Q: What does DFT (PBEsol) give for Cd2Mg2HgZnS6 in Cm?
A: The electron effective mass is 0.17 mₑ.

Task: estimate the DFT (PBEsol) result for AuKPRb in #40.
Answer: electron effective mass 0.32 mₑ

Q: What does mBEEF give for Cl3FRb2V in #71 (remark: not the ground state; doubtful)?
A: The electron effective mass is 1.05 mₑ.

Q: What does LAK give for BaNb2O6 in Pbam?
A: The electron effective mass is 0.93 mₑ.

Q: What does DFT (PBEsol) give for LuSc2AlO6 in R3?
A: The electron effective mass is 1.78 mₑ.

Q: What does DFT (PBEsol) give for O3PdSr in #182 (remark: doubtful)?
A: The electron effective mass is 2.13 mₑ.

Task: estimate the DFT (PBEsol) result for Al5GaN5Sb in #146.
Answer: electron effective mass 0.20 mₑ

Q: What does vdW-DF3-opt2 give for AlGaNa2S3Te in #1?
A: The electron effective mass is 0.26 mₑ.